Task: estimate the r²SCAN+rVV10 result for GeAt₂ in P6₃mc, No. 186.
Answer: calculated minimum vertical band gap 1.472 eV

Q: What does HISS give for C₆H₁₆Al₂Cl₄N₂ in P1̄, No. 2 (+1% [010] uniaxial strain, lateral dimensions fixed)?
A: The calculated minimum vertical band gap is 7.952 eV.